First-principles data

GGA-PBEsol gives the (001) surface of Ni5Ga6 in Immm (11.9 Å film) a density of states within about 0.2 eV of the Fermi level of 0.454 states/eV per atom.
HSE03 predicts that the (110) surface of Nb5Mo4Al in P4/mmm (9.1 Å film) has a density of states within about 0.2 eV of the Fermi level of 0.679 states/eV per atom.
r²SCAN gives N at the S position in Cl5 Rb2 S1 Ta1 in I4mm (on 1 of 4 sublattice sites) a substitution energy of 3.06 eV.
GGA-PBEsol gives Ga1 Sc3 in P6_3/mmc a formation energy of -0.36 eV/atom.
GGA-PBEsol predicts that Ge1 Ta1 V1 (100) in P4/nmm (5.4 Å thick film) has a work function of 4.48 eV.
HSE predicts that Co at the Si position (site 4 of 5) in carborundum in P3m1 (on 1 of 20 sublattice sites) (remark: doubtful) has a theoretical widest gap near the Fermi level of 0.508 eV. As measured, undoped SiC (3C) has a band gap of 2.3 eV (indirect; same value listed for 0 K and room temperature).
r²SCAN predicts that a neutral Zn vacancy (next to 4 Rh and 4 Zn) in Sr2Rh5Zn5 in Pmmm (24-atom cell) has a mean outward shift of the defect site's first shell of neighbours of -0.005 Å and a largest shift of a host atom of 0.082 Å.
GGA-PBEsol predicts that Al6 Cu1 Pt1 in Pmmm has a bulk modulus of 109 GPa.
TM gives Bi1 Mg5 (10-10) in R32 (9.6 Å thick film) a work function of 3.54 eV.
r²SCAN predicts that neutral antisite Ti on the Mo sublattice (site 1 of 5) in Mo5 N4 Ti2 V1 in Pmm2 (calculated in a cell of 24 atoms) has a mean outward shift of the defect site's first shell of neighbours of -0.007 Å and a largest shift of a host atom of 0.035 Å.
r2SCAN+rVV10 predicts that B substituting for Si (site 2 of 3) in Sn3Si5Ge8 in I-4 (1 in 10) has a substitution energy of 1.03 eV.
HSE predicts that Br at the O position in cubic rhenium(VI) oxide (on 1 of 24 sublattice sites) (remark: doubtful: it includes the strain energy of another functional's geometry) has a substitution energy of 4.24 eV.
vdW-DF2 gives Lu at the Y position (6-fold site) in Cu1 O6 Y3 in P-1 (on 1 of 9 sublattice sites) (remark: doubtful: it includes the strain energy of another functional's geometry) a substitution energy of 0.26 eV.
GGA-PBEsol predicts that KNaTaNbO6 in Pmmm (remark: doubtful) has a hole mass (harmonic mean over directions) of 1.526 m_e.
r²SCAN gives Ca1 Ge1 Pd1 Zn2 (100) in Imm2 (8.3 Å thick film) a theoretical band gap of 0.00 eV.
HSE predicts that a neutral Ti vacancy in HfTi2N4 in Cmcm (42-atom cell, from the pure elements) (remark: doubtful: it includes the strain energy of another functional's geometry) has a formation energy of 10.62 eV.
vdW-DF-C09 predicts that As1 La1 Pt1 in P-6m2 has a density of states within about 0.4 eV of the Fermi level of 0.376 states/eV per atom.
r2SCAN+D3(BJ)-ATM predicts that Nb2 Te3 (110) in P2_1/m (9.5 Å thick film) (remark: doubtful: it includes the strain energy of another functional's geometry) has a surface energy of 1.01 J/m2.
GGA-PBEsol gives P at the O position (site 2 of 4) in Bi2 O4 Sr1 in C2/m (on 1 of 16 sublattice sites) a net spin moment of the cell of 1 μB and a largest spin moment on one atom of 0.848 μB.
GGA-PBEsol predicts that Bi2Ge2O7 in C2/m has a hole mass (harmonic mean over directions) of 1.132 m_e.
GGA-PBEsol gives Sr2P in Fd-3m a volume of 40.2 Å³/atom.
r2SCAN+SOC predicts that the neutral Nb vacancy (site 1 of 4) in C1 Hf2 N5 Nb4 in P3m1 (calculated in a cell of 48 atoms) has a density of states within about 0.4 eV of the Fermi level of 0.274 states/eV per atom.
GGA-PBEsol gives S at the Se position in La1 Pd4 Se2 in P4_2/mnm (on 1 of 8 sublattice sites) a substitution energy of -0.11 eV.
WC gives Ta at the Zr position in C2 Si1 Zr1 in P3m1 (on 1 of 9 sublattice sites) (remark: doubtful: it includes the strain energy of another functional's geometry) a substitution energy of 0.45 eV.
r2SCAN+D3(BJ) predicts that ordered SnZr0.5Ti0.5S2Se2 in P-1 has a mean distance from Ti to its 6 nearest neighbours of 2.547 Å.
optPBE-vdW gives the neutral Au vacancy (next to 2 Ag, 8 Au and 2 Zr) in Ag1 Au6 Zr1 in C2/m (32-atom host supercell, chemical potentials taken from the elemental phases) (remark: doubtful: it includes the strain energy of another functional's geometry) a formation energy of 0.80 eV.
r2SCAN-L predicts that B2 Mo5 P1 in Fmmm has a density of states within about 0.4 eV of the Fermi level of 0.656 states/eV per atom.
PET-MAD-S 1.6 (machine-learned potential) gives a neutral C self-interstitial in ordered Si1.5Ge0.5C in P-4m2 (48-atom host supercell, chemical potentials taken from the elemental phases) a formation energy of 2.90 eV.
r²SCAN predicts that Hf at the Ta position in Ge1 Ta1 Y1 in I4/mmm (on 1 of 10 sublattice sites) has a lattice constant a of 4.028 Å, a lattice constant c of 15.73 Å, a mean distance from the doped site to its 8 nearest neighbours of 2.887 Å and a change in volume per atom of 0.740 %.
HSE gives Ru1 Se1 Te1 in P2_1/c an electron effective mass of 0.56 m_e.
r²SCAN gives the neutral Hf vacancy (3-fold site) in C3 Hf4 S1 in R-3m (calculated in a cell of 32 atoms) a density of states within about 0.4 eV of the Fermi level of 0.130 states/eV per atom.
TM predicts that a two-dimensional crystal of tantalum(IV) selenide in Cmce (1-layer-thick film) (remark: doubtful: it includes the strain energy of another functional's geometry) has a formation energy of -0.80 eV/atom.